First-principles data

Compound & System & Functional & Remark & q for E_VBM ≤ EF ≤ E_CBM in a-In₃GaZn₂O₈ [e] \\
\hline
Zn_i point defect near the interface of a-HfO₂ on a-In₃GaZn₂O₈ & 3.9 Å into the amorphous HfO2 from interface 2, bonded to 5 O at charge +2 & TASK & one site in one model; shallow levels aren't counted & 2 \\
carbon substituting for oxygen near the interface of amorphous Al₂O₃ on amorphous In₃GaZn₂O₈ & 2.3 Å into the a-In₃GaZn₂O₈ from interface 1 & r²SCAN & one site in one model; shallow levels aren't counted; includes a wider rearrangement of the stack & 6 \\